Simulation summary

r2SCAN run on tetragonal AlPt4Si (No. 129) finished: r2SCAN electron-phonon resistivity at 300 K in the lowest-resistivity direction = 2.66 micro-ohm cm, resistivity ratio of the least conductive to the most conductive direction at the r2SCAN level = 1.15, phonon-limited resistivity at 77 K from the Ziman formula (r2SCAN) = 0.46 micro-ohm cm, temperature coefficient of resistivity (TCR) due to electron-phonon scattering at 300 K, calculated with r2SCAN = 0.371 % per K, r2SCAN Drude scattering time τ at 300 K = 45.4 fs, r2SCAN plasma frequency = 6.24 eV
r2SCAN run on NaReSiO6 (P312) finished: atomic volume = 11.7 Å3/atom
r2SCAN run on orthorhombic CaF6RbSc (No. 46) finished: atomic volume = 19.6 Å3/atom
PBEsol+DMFT at 600 K, paramagnetic run on rhombohedral MgMnO6Pr2 (No. 148) (remark: 4f moments left out; 4f levels left out) finished: largest DMFT instantaneous local moment m_inst along the spin quantisation axis = 3.14 μ_B, largest long-lived local moment along one axis in paramagnetic DMFT = 2.9 μ_B, DMFT band gap in the paramagnetic phase = 2.9 eV
HSE06 run on monoclinic ordered B2Se2.5S0.5 (No. 11) finished: calculated energy gap = 2.50 eV
r2SCAN run on tetragonal Co8N (No. 123) finished: mass per unit volume = 8.62 g cm⁻³, E_coh = 4.66 eV per atom, DOS at E_F = 0.779 per eV per atom
HSE06 run on LiScS2 (I41/amd) finished: calculated energy gap = 2.29 eV
r2SCAN run on tetragonal NaO2V (No. 88) finished: net magnetization = 0.00 μB per atom